First-principles data

compound; symmetry; system; method; remark; specific surface energy [J m⁻²]
cubic TiRhCoZn intermetallic; F4̄3m, #216; (110) surface, 6.2 Å thick; HISS; doubtful: it includes the strain energy of another functional's geometry; 2.63
orthorhombic YTaO₄ (yttrium tantalum oxide); Pmn2₁, #31; (100) surface, 5.3 Å thick; MACE-MPA-0 (machine-learned potential); -; 0.91
tetragonal Rh₂AgGa₂ intermetallic; P4/mbm, #127; (100) surface, 14.2 Å thick; optPBE-vdW; doubtful: it includes the strain energy of another functional's geometry; 1.66
RuCoNi; Pmm2; (010) surface, 5.3 Å film; MACE-MPA-0 (machine-learned potential); -; 2.57
tetragonal Pd₄P (palladium phosphide); I4₁/a, #88; (001) surface, 8.3 Å thick; DFT-PBEsol; -; 1.76
SrPd2GaSi; P4/nmm; (100) surface, 6.4 Å film; DFT (LDA); doubtful: it includes the strain energy of another functional's geometry; 1.13
orthorhombic SrMg₂Au intermetallic; Cmcm, #63; (110) surface, 4.1 Å thick; DFT-PBEsol; -; 0.74
Sn2Te5; C2/m; (010) surface, 10.7 Å film; DFT-PBEsol; -; 0.36
tetragonal Ag₂Cu₇ intermetallic; I4/mmm, #139; (001) surface, 15.2 Å thick; DFT-PBEsol; -; 1.09
BaMnCoP2; I-4m2; (100) surface, 7.6 Å film; DFT-PBEsol; -; 1.50
La4As2TeS; Imma; (110) surface, 6.1 Å film; PET-OMAD-S (machine-learned potential); -; 0.49
monoclinic wolframite-type CuWO4; P2/c; (010) surface, 5.5 Å film; DFT-r2SCAN; not the ground state; 0.40
monoclinic Ta₃Nb₈ intermetallic; C2/m, #12; (001) surface, 12.4 Å thick; rev-vdW-DF2; doubtful: it includes the strain energy of another functional's geometry; 2.79
hexagonal CaCuSn intermetallic; P6̄2m, #189; (101̄0) surface, 12.7 Å thick; vdW-DF3-opt2; doubtful: it includes the strain energy of another functional's geometry; 1.02
LaAu2AgAl2; P-3m1; (11-20) surface, 11.0 Å film; HISS; doubtful: it includes the strain energy of another functional's geometry; 1.16
tetragonal Ta₂AuAl intermetallic; I4/mmm, #139; (100) surface, 5.8 Å thick; DFT-r2SCAN; -; 2.41
InSbTe2; R-3m; (10-10) surface, 7.7 Å film; DFT-PBEsol; -; 0.35
tetragonal Ni₃ZnAl₂ intermetallic; P4/mmm, #123; (110) surface, 8.1 Å thick; HISS; doubtful: it includes the strain energy of another functional's geometry; 1.77
ScGa2AlO6; C2/c; (001) surface, 10.3 Å film; DFT-PBEsol; -; 1.43
tetragonal Pd₂Cu intermetallic; I4/mmm, #139; (110) surface, 9.6 Å thick; DFT-HSE06; doubtful: it includes the strain energy of another functional's geometry; 1.57
tetragonal Gd₂CoAl₄Ge₂ (gadolinium cobalt aluminum germanide); I4/mmm, #139; (100) surface, 4.1 Å thick; r2SCAN+SOC; doubtful: it includes the strain energy of another functional's geometry; 1.45
trigonal V₃CrAl₂C₂ (vanadium chromium aluminum carbide); P3m1, #156; (112̄0) surface, 4.3 Å thick; DFT-HSE06; doubtful: it includes the strain energy of another functional's geometry; 2.76
orthorhombic Pd₆Ag₅Bi intermetallic; Cmmm, #65; (010) surface, 6.2 Å thick; DFT-PBEsol; -; 1.44
monoclinic ScInAlN₃ (scandium indium aluminum nitride); C2/c, #15; (010) surface, 4.7 Å thick; HISS; doubtful: it includes the strain energy of another functional's geometry; 2.85
Zr4NiBi2; I4/mcm; (101) surface, 4.6 Å film; r2SCAN+rVV10; doubtful: it includes the strain energy of another functional's geometry; 1.45
tetragonal YAu₂Al₂ intermetallic; I4/mmm, #139; (100) surface, 10.2 Å thick; DFT-PBEsol; -; 1.44
tetragonal V₇Cr intermetallic; I4/mmm, #139; (100) surface, 8.3 Å thick; r2SCAN+rVV10; -; 2.98
orthorhombic Rb₂VCl₃F; Immm, #71; (100) surface, 8.4 Å thick; DFT-HSE06; not the ground state; 0.28
Pb3S2Se; P21/m; (010) surface, 8.4 Å film; DFT-PBEsol; -; 0.35
hexagonal MoRu₂Co intermetallic; P6̄m2, #187; (112̄0) surface, 8.1 Å thick; WC; doubtful: it includes the strain energy of another functional's geometry; 3.03
orthorhombic MgHf₅Ir₆ intermetallic; Immm, #71; (001) surface, 13.0 Å thick; HSEsol; doubtful: it includes the strain energy of another functional's geometry; 2.42
trigonal ordered Sr₀.₅Ca₀.₅ZnSn; P3m1, #156; (112̄0) surface, 7.0 Å thick; DFT-HSE06; doubtful: it includes the strain energy of another functional's geometry; 0.78